First-principles data

PBEsol gives Li<sub>2</sub>SnTe<sub>3</sub> [#44] (remark: without LO-TO splitting) a highest zone-center phonon frequency of 348 cm⁻¹. PBEsol gives Cs<sub>4</sub>CdZnSn<sub>2</sub> [#12] (same cell size and shape as Rb<sub>4</sub>CdZnSn<sub>2</sub>) a bulk modulus of 19 GPa. r2SCAN+SOC gives BaNiPb2 [Cmcm] (+1% uniaxial strain along [100]) a calculated band gap of 0.00 eV. MACE-MPA-0 (machine-learned potential) gives Sc<sub>3</sub>ZrPt<sub>2</sub> [#123] an elastic constant C44 of 53.72 GPa, a Poisson's ratio (Hill average) of 0.330, a longitudinal speed of sound in a polycrystal of 4.124 km/s, a transverse speed of sound in a polycrystal of 2.077 km/s and an elastic Debye temperature of 257.4 K. r2SCAN predicts that ScHfAu<sub>4</sub> [#12] has a formation energy of -0.78 eV per atom. r2SCAN gives MgAl<sub>2</sub>O<sub>4</sub> spinel [#227] ((110) biaxial strain, ε = -1%) a mean electron effective mass of 0.40 electron masses. PBEsol gives WRuCu [#107] ((110) biaxial strain, ε = -1%) a volume of 13.4 Å³ per atom. r2SCAN+rVV10 predicts that AuSnBi [I4mm] has a volume of 24.9 Å³ per atom.